Simulation summary

Crystal, Symmetry, System, Method, Result
ZrSiO4, I41/amd, Li on Zr's site, DFT-r2SCAN, Bader charge on Li for defect charge state q = 0 0.91 e; Bader charge on Li for defect charge state q = -1 0.92 e; Bader charge on Li for defect charge state q = -3 0.93 e
indium aluminum arsenide InAl3As4, No. 215, "Li(Al) center, an ordered alloy", DFT-r2SCAN, Bader charge on Li for defect charge state q = 0 0.86 e; Bader charge on Li for defect charge state q = -2 0.85 e